DFT results

LiTaO3 in R3c, rhombohedral, LiNbO3-type structure, in biaxial tension in (11-20), equal strains in the plane, free along its normal by r²SCAN (remark: past the first instability in r2SCAN) → distance between the Li-O neighbours that the load stretches most (at 16.5% biaxial strain) 3.315 Å, distance between the Li-O neighbours that the load stretches most (at 17% biaxial strain) 3.374 Å, distance between the Li-O neighbours that the load stretches most (at 18% biaxial strain) 3.755 Å